Formula; Symmetry; System; Functional; Remark; Result
wurtzite gallium mononitride; P6₃mc; Ga-site Ca neighboring Ga-site Sn (Ca_Ga–Sn_Ga), charge +1, spin 1/2, about C1 symmetry, nucleus: N with 3 Ga at 1.95 to 1.99 Å and 1 Ca at 2.24 Å, with the most spin; r2SCAN on HSE06 geometries; -; "quadrupolar coupling constant C_Q for nitrogen-14 2.67 MHz; spin density integrated over the atom's Voronoi cell 0.636 electrons"
2H-aluminium nitride; -; Al-site Hf neighboring N-site O (Hf_Al–O_N), charge +1, spin 1/2, about C1 symmetry, nucleus: N with 4 Al at 1.88 to 1.90 Å, 3.61 Å from the atom with the most spin; r2SCAN on HSE06 geometries; the sign means little, as η is near 1; quadrupolar coupling constant C_Q for nitrogen-14 -0.22 MHz
c-boron nitride; -; N-site S neighboring the N vacancy (S_N–V_N), charge +1, spin 1/2, about Cs symmetry, nucleus: N with 4 B at 1.55 to 1.58 Å, 3.14 Å from the atom with the most spin, mean of 2 alike; DD-PBE0 on HSE06 geometries; "a lower, rearranged state exists; the sign means little, as η is near 1"; quadrupolar coupling constant C_Q for nitrogen-14 0.65 MHz